Calculated properties

ordered SrZr₀.₅Ti₀.₅O₃ [Fm-3m], -3% uniaxial strain along [001]
functional: RPBE
computed Eg^dir: 2.432 eV

ordered Mg₀.₅Zn₀.₅O [P3m1], at 8 GPa
functional: HSE06@PBE
computed bandgap: 3.8 eV
lab value: Mg0.5Zn0.5O (alloy): band gap 4.5 eV (film, metastable solid solution)